## orthorhombic Ca2Pd2Sb in Fdd2, No. 43
r2SCAN results
G: 24 GPa
Young's modulus: 64 GPa

## orthorhombic Mg3B4 in Immm, No. 71
r2SCAN results
G: 100 GPa
Young's modulus: 231 GPa

## triclinic ZnGa3ON3 in P1, No. 1
r2SCAN+rVV10 results
G: 91 GPa
Young's modulus: 234 GPa

## Ni7Al in Fm-3m
r2SCAN results
G: 98 GPa
Young's modulus: 252 GPa

## orthorhombic CoTiSbO6 in Cmm2, No. 35
r2SCAN+U results
G: 124 GPa
Young's modulus: 315 GPa

## thiospinel CuNi2S4
r2SCAN results
G: 42 GPa
Young's modulus: 111 GPa

## rhombohedral CsHfReN4 in R-3m, No. 166
r2SCAN results
G: 19 GPa
Young's modulus: 48 GPa

## hexagonal Mo2ZnN in P63/mmc, No. 194
PBEsol results
G: 73 GPa
Young's modulus: 195 GPa

## hexagonal PaCo3B2 in P6/mmm, No. 191
r2SCAN results
G: 143 GPa
Young's modulus: 361 GPa

## hexagonal NaSiO(OH)3 in P63, No. 173
r2SCAN+rVV10 results
G: 24 GPa
Young's modulus: 62 GPa

## orthorhombic Zn2(NH2)F3 in Cmcm, No. 63
r2SCAN results
G: 9 GPa
Young's modulus: 24 GPa

## hexagonal ZrRh3Ge2 in P63/mmc, No. 194
r2SCAN results
G: 76 GPa
Young's modulus: 203 GPa

## Y2Ru3Ga in R-3m
r2SCAN results
G: 46 GPa
Young's modulus: 125 GPa

## orthorhombic Ho5Pt4 in Pnma, No. 62
r2SCAN results
G: 19 GPa
Young's modulus: 55 GPa

## triclinic GaNbSi22O48 in P1, No. 1
r2SCAN+rVV10 results
G: 38 GPa
Young's modulus: 87 GPa

## In2HfN2 in P-3m1
r2SCAN results
G: 27 GPa
Young's modulus: 68 GPa